Crystal	Case	Functional	Result
Zn/Si co-substituted GaN in the layered hexagonal phase, kept flat, with cation-site fractions of 8.33% and 8.33%, respectively	epitaxially strained to the (0001) plane of the wurtzite phase at 0% biaxial strain, single Ga40Zn4Si4N48 SQS	r2SCAN+rVV10	mean Bader charge of Ga 1.70 e; mean Bader charge of Zn 1.11 e; mean Bader charge of Si 3.14 e; mean Bader charge of N -1.77 e
zinc blende GaN co-doped with 16.7% Sr and 16.7% Si on the cation sites	cell and ions relaxed to zero stress, single Ga32Sr8Si8N48 SQS cell	r2SCAN+rVV10	mean Bader charge of Ga 1.61 e; mean Bader charge of Si 3.11 e; mean Bader charge of Sr 1.44 e; mean Bader charge of N -1.83 e
rocksalt-structured GaN with 25% of its cation sites taken by Be and 25% by Hf	cell and ions relaxed to zero stress, single Ga24Be12Hf12N48 SQS cell	r2SCAN+rVV10	mean Bader charge of Ga 1.69 e; mean Bader charge of Hf 2.44 e; mean Bader charge of Be 1.73 e; mean Bader charge of N -1.89 e
zinc blende GaN co-doped with 2.08% Li and 4.17% Si on the cation sites	cell and ions relaxed to zero stress, single Ga45Si2LiN48 SQS cell	r2SCAN+rVV10	mean Bader charge of Ga 1.65 e; mean Bader charge of Li 0.87 e; mean Bader charge of Si 3.13 e; mean Bader charge of N -1.70 e
zincblende GaN with 4.17% Cr cation substitution	cell and ions relaxed to zero stress, single Ga46Cr2N48 SQS cell	r2SCAN+rVV10	mean Bader charge of Ga 1.65 e; mean Bader charge of Cr 1.59 e; mean Bader charge of N -1.65 e
polar orthorhombic (Pca21) ZrO2 with Ga on 6.25% of the cation sites and compensating vacancies on 1.56% of the O sites	clamped to the polar phase's (001) plane at +1% biaxial strain, in its own lowest orientation, one quasi-random Zr30Ga2O63 cell	r2SCAN+rVV10	mean Bader charge of Ga 2.00 e; mean Bader charge of Zr 2.69 e; mean Bader charge of O -1.34 e
zinc blende GaN co-doped with 12.5% Mg and 4.17% W on the cation sites	cell and ions relaxed to zero stress, single Ga40Mg6W2N48 SQS cell	r2SCAN+rVV10	mean Bader charge of Ga 1.64 e; mean Bader charge of Mg 1.69 e; mean Bader charge of W 2.47 e; mean Bader charge of N -1.68 e